Computed values

Task: estimate the PBEsol ΔSCF on r2SCAN+rVV10 geometries result for a C atom (bonded to 2 C and F, and to Mg of the surface) of intact adsorbed hexafluorobutadiene on bare MgO(100) surface (adsorbed at an areal density of 0.71/nm²) (remark: not checked against measurements; at best metastable, as a reacted form is lower).
Answer: carbon 1s core-level binding-energy shift relative to carbon bonded to 2 carbon and F in gaseous C4F6 -3.84 eV

Q: What does r2SCAN+rVV10 give for the etch step SOCl2(g) → Cl (on 2 Ga) + SOCl (on 1 Ga and 1 O) (SOCl2 breaking its S-Cl bond) on bare β-Ga2O3(010) (1.37 nm² cell) (remark: the surface is metastable, as it has a lower form)?
A: The slab HOMO energy vs. vacuum before the reaction step is -6.44 eV, the pre-reaction lowest unoccupied energy level of the slab with respect to vacuum is -4.57 eV and the difference in outward supercell dipole between the transition state and the starting surface (TS minus surface) is -0.11 e Å.

Q: What does CCSD(T)//ωB97X-D3(BJ) give for gaseous TaCl5(OH2) (name: aquapentachlorotantalum) (remark: not checked against measurements)?
A: The vertical ionization energy is 10.71 eV, the adiabatic ionization energy (AIE) is 9.89 eV, the vertical electron affinity is 2.07 eV, the adiabatic electron affinity is 2.42 eV and the anion VDE is 2.76 eV.

Task: estimate the rev-vdW-DF2 result for Si-terminated PtSi(011) with subsurface interstitial B (with b < a < c, B loading of 1.3 atoms/nm², energetically preferred site 2.37 to 4.73 Å deep) (remark: a host atom moved far off its site).
Answer: largest host-lattice atomic displacement u_max 1.41 angstrom and host deformation energy 2.50 eV